Calculated properties

At the PBEsol on HSE06 geometries level, the Ca-Ti pair (CaZr–TiZr) in monoclinic ZrO$_2$ (charge -1, spin 1/2, about C1 symmetry, nucleus: Zr with 7 O at 2.05 to 2.22 Å, 2.2 Å from the atom with the most spin) (remark: this charge is never the stable one; the isotropic part is numerically unsure by about 3 MHz; the isotropic part lacks core polarization) shows an isotropic component of the ⁹¹Zr hyperfine tensor of 5.65 MHz.